First-principles data

With EV93, we obtain for CaTiPb<sub>2</sub>O<sub>6</sub> in F-43m, cubic a conduction-band effective mass of 0.37 mₑ. With HSE06, we obtain for Ba<sub>2</sub>Ca<sub>2</sub>PBiS in I4mm, tetragonal a conduction-band effective mass of 0.26 mₑ.